{"compound": "bare Pt(111)", "system": "ordered monolayer of the carboxylic acid C3H6O2 (R-COOH → RCOO* + ½ H2, R = ethyl), 4.28 molecules per nm², 2 per cell", "method": "optB88-vdW on rev-vdW-DF2 geometries", "remark": "not checked against measurements", "SAM formation energy per molecule vs the unfunctionalized surface and gas-phase precursor (negative if exothermic) [eV]": -0.56}